Computed values

TaVN2 (Pmm2) by HSE => Debye characteristic temperature from elastic data 759.1 K
Ti2ZnSn (P4/mmm) by HSE => Debye characteristic temperature from elastic data 425.9 K
MnPtH6 (R-3) by GGA-PBEsol => Debye characteristic temperature from elastic data 277.4 K
TiNbMoZn (P4mm) by HSE => Debye characteristic temperature from elastic data 290.5 K
Sr2MgLi (P4mm) by HSE => Debye characteristic temperature from elastic data 210.8 K
Cd2HgZnTe4 (P-4m2) by GGA-PBEsol => Debye characteristic temperature from elastic data 164.7 K
Nb2WCN2 (Amm2) by HSE => Debye characteristic temperature from elastic data 735.0 K
Na2Mg2AsSb (P4mm) by GGA-PBEsol => Debye characteristic temperature from elastic data 270.9 K
HfH2SeS (C2/m) by HSE06+D3(BJ) => Debye characteristic temperature from elastic data 215.3 K
Al8CoPtNi2 (C2/m) by PET-OMat-S (machine-learned potential) => Debye characteristic temperature from elastic data 226.2 K
CaAl2S4 (Cccm) by PET-OMAD-S (machine-learned potential) => Debye characteristic temperature from elastic data 373.6 K
Pt3Si2 (Cmcm) by PET-OMat-S (machine-learned potential) => Debye characteristic temperature from elastic data 304.1 K
AgGaSnS4 (I-4) by GGA-PBEsol => Debye characteristic temperature from elastic data 231.8 K
MgCdZn3S5 (R3m) by r²SCAN => Debye characteristic temperature from elastic data 316.1 K
Be2MgHgSe4 (I-4) by GGA-PBEsol => Debye characteristic temperature from elastic data 271.9 K
BeZnS2 (Pmn21) by GGA-PBEsol => Debye characteristic temperature from elastic data 478.9 K
PbSiS4 (I-4) by LDA (remark: doubtful: it relaxed to a cell whose proportions differ from the given one's by over 8%) => Debye characteristic temperature from elastic data 196.7 K
PbZn3Se2Te2 (Pm) by GGA-PBEsol => Debye characteristic temperature from elastic data 170.4 K
WRu2Ga (P4/mmm) by GGA-PBEsol => Debye characteristic temperature from elastic data 403.1 K
Ba2Nb2O7 (C2/m) by BEEF-vdW => Debye characteristic temperature from elastic data 242.6 K
FrPdH (Cmcm) by GGA-PBEsol => Debye characteristic temperature from elastic data 104.1 K
Nb5Cr (Cmmm) by GGA-PBEsol => Debye characteristic temperature from elastic data 259.1 K
In3BN2P2 (P-4m2) by GGA-PBEsol => Debye characteristic temperature from elastic data 380.7 K
IrSnS (P21/c) by GGA-PBEsol => Debye characteristic temperature from elastic data 362.7 K